Computed values

## Si_3≡C• defect near the interface of SiO<sub>2</sub> on the polar faces of 4H-SiC, 0.8 Å into the 4H-SiC from interface 2, the C face, (000-1), of 4H-SiC against SiO2, total charge 0, reaction: C-H + H2O → C-OH + H2
HSE results
remark: one path at one site in one model; a lower spin state wasn't relaxed; not checked against measurements
energy of the transition state relative to the neutral passivated site alone and H2O in the gas: 6.30 eV